Relaxed structures from a DFT study of EtOH adsorbed on Ge(110), with one H on each top Ge atom

They can include metastable forms and reference structures, such as a clean host or a free molecule. Learned potentials proposed many of the starting structures, and made any amorphous part.

A slab (C2Ge60H30O), relaxed in r2SCAN+rVV10 with the first 24 atoms held:
93
Lattice="11.9997 0 0 0 11.3135 0 0 0 31" pbc="T T F"
H 2 0.518 5
H 6 0.518 5
H 10 0.518 5
H 0 3.724 5
H 4 3.724 5
H 8 3.724 5
H 2 6.175 5
H 6 6.175 5
H 10 6.175 5
H 0 9.381 5
H 4 9.381 5
H 8 9.381 5
Ge 2 1.414 6.253
Ge 6 1.414 6.253
Ge 10 1.414 6.253
Ge 0 2.828 6.253
Ge 4 2.828 6.253
Ge 8 2.828 6.253
Ge 2 7.071 6.253
Ge 6 7.071 6.253
Ge 10 7.071 6.253
Ge 0 8.485 6.253
Ge 4 8.485 6.253
Ge 8 8.485 6.253
Ge 0 4.244 8.234
Ge 4 4.244 8.231
Ge 8 4.244 8.232
Ge 2.001 5.657 8.234
Ge 6 5.656 8.233
Ge 9.999 5.657 8.233
Ge 0 9.899 8.233
Ge 4.001 9.899 8.234
Ge 8 9.899 8.234
Ge 2 11.311 8.232
Ge 6 11.312 8.233
Ge 10 11.312 8.233
Ge 2 1.412 10.224
Ge 6 1.411 10.227
Ge 9.999 1.412 10.225
Ge 0 2.828 10.225
Ge 4.001 2.826 10.219
Ge 7.999 2.827 10.22
Ge 2.002 7.071 10.226
Ge 6 7.069 10.227
Ge 9.998 7.071 10.226
Ge 0 8.484 10.224
Ge 4.003 8.488 10.229
Ge 7.997 8.488 10.229
Ge 6 0.024 12.239
Ge 0 4.242 12.218
Ge 3.999 4.233 12.214
Ge 8.001 4.235 12.215
Ge 5.999 5.647 12.216
Ge 2.002 5.653 12.217
Ge 9.998 5.653 12.216
Ge 0 9.898 12.217
Ge 4.009 9.907 12.222
Ge 7.991 9.907 12.222
Ge 2.001 11.309 12.216
Ge 9.999 11.31 12.219
Ge 1.999 1.427 14.185
Ge 6 1.444 14.233
Ge 10.001 1.426 14.19
Ge 0 2.811 14.189
Ge 3.994 2.817 14.195
Ge 8.007 2.816 14.195
Ge 2.002 7.084 14.188
Ge 6 7.082 14.186
Ge 9.999 7.084 14.188
Ge 0 8.467 14.188
Ge 4.001 8.47 14.19
Ge 7.999 8.469 14.19
H 1.993 0.527 15.437
H 10.002 0.531 15.444
H 0.002 3.706 15.444
H 3.942 3.749 15.418
H 8.066 3.75 15.419
H 2.003 6.19 15.445
H 5.998 6.184 15.444
H 9.998 6.19 15.444
H 0 9.361 15.443
H 4.004 9.36 15.449
H 7.996 9.357 15.449
H 6.005 0.51 15.451
H 6.426 3.839 17.039
H 3.944 1.378 17.154
O 6.072 2.952 17.157
H 4.257 3.767 17.771
C 4.346 1.647 18.133
C 4.989 3.012 18.087
H 5.08 0.892 18.418
H 3.53 1.632 18.856
H 5.359 3.296 19.08

A slab (C2Ge60H30O), relaxed in r2SCAN+rVV10 with the first 24 atoms held:
93
Lattice="11.9997 0 0 0 11.3135 0 0 0 31" pbc="T T F"
H 2 0.518 5
H 6 0.518 5
H 10 0.518 5
H 0 3.724 5
H 4 3.724 5
H 8 3.724 5
H 2 6.175 5
H 6 6.175 5
H 10 6.175 5
H 0 9.381 5
H 4 9.381 5
H 8 9.381 5
Ge 2 1.414 6.253
Ge 6 1.414 6.253
Ge 10 1.414 6.253
Ge 0 2.828 6.253
Ge 4 2.828 6.253
Ge 8 2.828 6.253
Ge 2 7.071 6.253
Ge 6 7.071 6.253
Ge 10 7.071 6.253
Ge 0 8.485 6.253
Ge 4 8.485 6.253
Ge 8 8.485 6.253
Ge 2 0 8.233
Ge 5.999 0 8.234
Ge 10.001 0 8.234
Ge 0.001 4.243 8.233
Ge 3.999 4.243 8.233
Ge 8 4.243 8.232
Ge 2 5.656 8.234
Ge 6 5.655 8.232
Ge 10 5.655 8.232
Ge 0 9.9 8.231
Ge 4 9.901 8.23
Ge 8 9.901 8.234
Ge 2 1.413 10.226
Ge 5.998 1.416 10.226
Ge 10.002 1.416 10.226
Ge 0.003 2.833 10.229
Ge 3.997 2.833 10.229
Ge 8 2.828 10.224
Ge 2 7.068 10.228
Ge 6 7.069 10.223
Ge 10 7.069 10.225
Ge 0.001 8.483 10.22
Ge 3.999 8.483 10.217
Ge 8 8.484 10.225
Ge 8 4.242 12.217
Ge 0.009 4.251 12.222
Ge 3.99 4.251 12.222
Ge 2 5.684 12.243
Ge 5.999 5.653 12.216
Ge 10.001 5.654 12.218
Ge 4.002 9.892 12.209
Ge 8 9.9 12.217
Ge 11.999 9.893 12.213
Ge 2.001 11.305 12.215
Ge 5.998 11.311 12.215
Ge 10.002 11.311 12.216
Ge 2 1.425 14.185
Ge 5.998 1.427 14.188
Ge 10.001 1.428 14.187
Ge 0.001 2.812 14.19
Ge 3.999 2.813 14.191
Ge 7.999 2.811 14.188
Ge 2.002 7.108 14.236
Ge 6.001 7.086 14.184
Ge 9.998 7.084 14.189
Ge 4.008 8.479 14.191
Ge 8 8.469 14.188
Ge 11.991 8.475 14.193
H 2.002 0.526 15.443
H 5.997 0.533 15.444
H 10.001 0.534 15.443
H 0.005 3.7 15.449
H 3.996 3.703 15.45
H 7.999 3.705 15.443
H 6.003 6.188 15.437
H 9.997 6.189 15.443
H 4.066 9.417 15.409
H 7.998 9.363 15.443
H 11.925 9.412 15.415
H 2 6.181 15.46
H 1.534 9.546 17.013
H 4.111 7.189 17.145
O 1.93 8.679 17.144
H 3.719 9.58 17.709
C 3.718 7.468 18.125
C 3.023 8.805 18.055
H 3.02 6.693 18.445
H 4.548 7.504 18.831
H 2.656 9.1 19.046

A slab (C2Ge60H30O), relaxed in r2SCAN+rVV10 with the first 24 atoms held:
93
Lattice="11.9997 0 0 0 11.3135 0 0 0 31" pbc="T T F"
H 2 0.518 5
H 6 0.518 5
H 10 0.518 5
H 0 3.724 5
H 4 3.724 5
H 8 3.724 5
H 2 6.175 5
H 6 6.175 5
H 10 6.175 5
H 0 9.381 5
H 4 9.381 5
H 8 9.381 5
Ge 2 1.414 6.253
Ge 6 1.414 6.253
Ge 10 1.414 6.253
Ge 0 2.828 6.253
Ge 4 2.828 6.253
Ge 8 2.828 6.253
Ge 2 7.071 6.253
Ge 6 7.071 6.253
Ge 10 7.071 6.253
Ge 0 8.485 6.253
Ge 4 8.485 6.253
Ge 8 8.485 6.253
Ge 0.001 4.244 8.231
Ge 4.001 4.243 8.233
Ge 8 4.244 8.233
Ge 2.001 5.656 8.233
Ge 6 5.656 8.233
Ge 10.001 5.656 8.233
Ge 0.001 9.899 8.233
Ge 4 9.899 8.233
Ge 8 9.899 8.234
Ge 2.001 11.312 8.232
Ge 6 11.312 8.234
Ge 10 11.311 8.231
Ge 2.001 1.413 10.222
Ge 6 1.413 10.226
Ge 10.001 1.415 10.219
Ge 0.002 2.829 10.221
Ge 4 2.83 10.226
Ge 8 2.829 10.225
Ge 2 7.067 10.228
Ge 6 7.07 10.226
Ge 10.002 7.068 10.228
Ge 0.002 8.485 10.226
Ge 4 8.485 10.226
Ge 8.001 8.484 10.226
Ge 2.003 0.009 12.22
Ge 6 -0.001 12.22
Ge 10.002 0 12.21
Ge 0.002 4.224 12.224
Ge 3.999 4.241 12.222
Ge 8.001 4.246 12.218
Ge 10.008 5.65 12.22
Ge 1.995 5.65 12.221
Ge 5.999 5.656 12.219
Ge 0.006 9.904 12.217
Ge 3.998 9.901 12.219
Ge 8.001 9.9 12.218
Ge 2.007 1.42 14.207
Ge 5.999 1.429 14.192
Ge 9.999 1.435 14.178
Ge 0.011 2.805 14.211
Ge 4 2.813 14.195
Ge 7.997 2.815 14.189
Ge 2 7.085 14.191
Ge 6 7.087 14.19
Ge 10.003 7.084 14.19
Ge 0.001 8.472 14.188
Ge 3.999 8.471 14.191
Ge 8.002 8.468 14.189
H 2.029 0.5 15.437
H 6.005 0.533 15.446
H 9.964 0.508 15.417
H 4.005 3.711 15.447
H 8.007 3.708 15.446
H 11.993 3.748 15.425
H 1.996 6.192 15.448
H 6.001 6.191 15.444
H 10.006 6.192 15.447
H -0.001 9.37 15.444
H 3.999 9.365 15.445
H 8.004 9.363 15.444
H 11.597 0.662 16.816
H 10.396 2.644 17.112
O 0.059 1.396 17.234
H 0.42 3.92 17.835
C 11.089 2.235 17.861
H 10.496 1.658 18.582
C 11.828 3.352 18.555
H 11.126 4.031 19.04
H 0.504 2.95 19.311

A slab (C2Ge60H30O), relaxed in r2SCAN+rVV10 with the first 24 atoms held:
93
Lattice="11.9997 0 0 0 11.3135 0 0 0 31" pbc="T T F"
H 2 0.518 5
H 6 0.518 5
H 10 0.518 5
H 0 3.724 5
H 4 3.724 5
H 8 3.724 5
H 2 6.175 5
H 6 6.175 5
H 10 6.175 5
H 0 9.381 5
H 4 9.381 5
H 8 9.381 5
Ge 2 1.414 6.253
Ge 6 1.414 6.253
Ge 10 1.414 6.253
Ge 0 2.828 6.253
Ge 4 2.828 6.253
Ge 8 2.828 6.253
Ge 2 7.071 6.253
Ge 6 7.071 6.253
Ge 10 7.071 6.253
Ge 0 8.485 6.253
Ge 4 8.485 6.253
Ge 8 8.485 6.253
Ge -0.001 4.244 8.233
Ge 4.001 4.244 8.233
Ge 8 4.243 8.233
Ge 2 5.656 8.233
Ge 6.001 5.656 8.233
Ge 9.999 5.656 8.233
Ge -0.001 9.899 8.233
Ge 4 9.898 8.234
Ge 8 9.899 8.234
Ge 2 11.31 8.228
Ge 6 11.312 8.234
Ge 9.999 11.312 8.232
Ge 1.999 1.417 10.213
Ge 6.001 1.414 10.225
Ge 10 1.414 10.223
Ge -0.001 2.83 10.225
Ge 4.001 2.83 10.225
Ge 8.001 2.83 10.226
Ge 1.998 7.067 10.228
Ge 6.001 7.069 10.226
Ge 10.001 7.065 10.228
Ge 4 8.482 10.225
Ge 8.002 8.484 10.227
Ge 11.999 8.483 10.225
Ge 6.001 -0.001 12.218
Ge 9.998 0.008 12.219
Ge 0 4.223 12.233
Ge 4 4.245 12.219
Ge 8.002 4.241 12.223
Ge 1.994 5.65 12.222
Ge 6.002 5.656 12.22
Ge 10.006 5.65 12.223
Ge 4 9.9 12.215
Ge 8.002 9.901 12.218
Ge 11.996 9.904 12.213
Ge 1.999 11.312 12.197
Ge 2.004 1.426 14.166
Ge 6.002 1.426 14.192
Ge 9.995 1.419 14.206
Ge 4.003 2.809 14.188
Ge 8.001 2.811 14.196
Ge 11.994 2.8 14.22
Ge 1.999 7.087 14.19
Ge 6 7.089 14.19
Ge 10.001 7.088 14.192
Ge 0.001 8.474 14.186
Ge 3.999 8.472 14.188
Ge 8.001 8.472 14.191
H 2.042 0.479 15.386
H 5.996 0.529 15.445
H 9.97 0.499 15.437
H 0.016 3.723 15.449
H 3.988 3.699 15.447
H 7.995 3.708 15.448
H 1.997 6.196 15.448
H 5.998 6.194 15.445
H 10.006 6.197 15.449
H 0.004 9.373 15.442
H 3.996 9.368 15.443
H 8.001 9.367 15.445
H 0.315 0.546 16.712
H 1.754 2.416 17.056
O 0.012 1.292 17.242
C 1.161 1.9 17.826
H 2.412 0.144 17.893
H 0.77 2.665 18.499
C 2.024 0.907 18.574
H 2.88 1.407 19.033
H 1.45 0.409 19.356
